Computed values

When Ba18Y11IrMo6O54 (P-1) is calculated with r²SCAN, the density ρ is 6.16 g/cm³, the energy above the lowest-energy combination of other phases is 24 meV per atom and the atomization energy per atom is 6.16 eV per atom.
We ran r²SCAN on SrCe(AsO4)2 (I-4m2) and found that its density ρ is 4.91 g/cm³, its energy above the lowest-energy combination of other phases is 8 meV per atom and its atomization energy per atom is 5.22 eV per atom.
We ran r²SCAN+rVV10 on CsNb16Si4Te16 (P4/m) and found that its density ρ is 6.01 g/cm³, its energy above the lowest-energy combination of other phases is -20 meV per atom, its atomization energy per atom is 5.30 eV per atom and its DOS at the Fermi level is 0.12 per eV per atom.
We ran HSE on Hg8Cd7PdO16 (P-1) (no spin) and found that its density ρ is 8.66 g/cm³.
We ran r²SCAN on BeSi4O9 (Ccc2) and found that its density ρ is 2.52 g/cm³ and its atomization energy per atom is 6.42 eV per atom.
We ran GGA-PBEsol on MnB2 (P6/mmm) and found that its density ρ is 5.72 g/cm³, its energy above the lowest-energy combination of other phases is 93 meV per atom and its DOS at the Fermi level is 0.17 per eV per atom. Measurements on it find a density of 5.3 g/cm³.
We ran optB86b-vdW on LaLuYO3(OH)Se (R-3m) and found that its density ρ is 6.55 g/cm³.
When SrNi7Al8 (R-3m) is calculated with r²SCAN, the density ρ is 5.21 g/cm³, the energy above the lowest-energy combination of other phases is 40 meV per atom, the atomization energy per atom is 4.52 eV per atom and the DOS at the Fermi level is 0.45 per eV per atom.
We ran r²SCAN on Li11Mg2Ga5Al6O24 (C2/m) and found that its density ρ is 4.18 g/cm³, its energy above the lowest-energy combination of other phases is 28 meV per atom and its atomization energy per atom is 5.23 eV per atom.
When rooseveltite (bismuth orthoarsenate) is calculated with r²SCAN, the density ρ is 7.14 g/cm³, the energy above the lowest-energy combination of other phases is -135 meV per atom and the atomization energy per atom is 4.18 eV per atom. Experiment gives it a density of 6.86 g/cm³ (rooseveltite, monazite type).
We ran r²SCAN+U on La2FeAlO6 (R-3) and found that its density ρ is 6.55 g/cm³ and its energy above the lowest-energy combination of other phases is 21 meV per atom.
We ran r²SCAN on W3ZnC2N2 (P63/mmc) and found that its density ρ is 13.71 g/cm³, its energy above the lowest-energy combination of other phases is 16 meV per atom, its atomization energy per atom is 6.57 eV per atom and its DOS at the Fermi level is 0.09 per eV per atom.
When WNiB (P-62m) is calculated with r²SCAN, the density ρ is 13.65 g/cm³, the energy above the lowest-energy combination of other phases is 108 meV per atom, the atomization energy per atom is 6.55 eV per atom and the DOS at the Fermi level is 0.58 per eV per atom.
We ran r²SCAN on hafnium titanate (P21/c) and found that its density ρ is 7.52 g/cm³, its energy above the lowest-energy combination of other phases is 47 meV per atom and its atomization energy per atom is 7.25 eV per atom. Experimentally, HfTiO4 (Pbcn) has a density of 7.21 g/cm³.
We ran r²SCAN+U on Mg8Mo16O31F (Cm) and found that its density ρ is 5.47 g/cm³ and its energy above the lowest-energy combination of other phases is 41 meV per atom.
We ran r²SCAN on hexagonal magnesium boronitride and found that its density ρ is 2.41 g/cm³, its energy above the lowest-energy combination of other phases is 16 meV per atom and its atomization energy per atom is 4.71 eV per atom. When it is measured, the density is 2.4 g/cm³ (hexagonal, Mg3BN3(I), low-pressure phase, calculated from lattice parameters).